Calculated properties

Within DFT (r2SCAN), the P_Al substitutional defect at the (101) symmetric [010]-tilt grain boundary in θ-CuAl2 (substituting for Al 3.1 Å from the boundary plane, one solute atom per 0.92 nm²) (remark: not checked against measurements; a lower structure of the clean boundary exists) is found to have a segregation energy relative to a substitutional site in bulk CuAl2 (negative = favorable segregation) of -0.25 eV.